When the reaction Ru(C6H6)(tmm)* → Ru(CH2C(CH)CH2)(C6H6)* + H* on Ru(0001) precovered with 10.1 O per nm² (1.59 nm² cell, tmm: trimethylenemethane) is calculated with RPBE//rev-vdW-DF2, the transition-state destabilization relative to the clean surface, both energies referenced to the gas (positive = less stable) is 1.23 eV.